| crystal | symmetry | system | method | net spin on the atom (in its Voronoi cell) [electrons] |
|---|---|---|---|---|
| monoclinic HfO<sub>2</sub> | P2<sub>1</sub>/c, #14 | Zr-Zr pair (Zr<sub>Hf</sub>–Zr<sub>Hf</sub>), charge -1, spin 1/2, about C1 symmetry, nucleus: Zr with 7 O at 2.10 to 2.27 Å, part of the defect, 3.29 Å from the atom with the most spin | PBEsol on HSE06 geometries | 0.206 |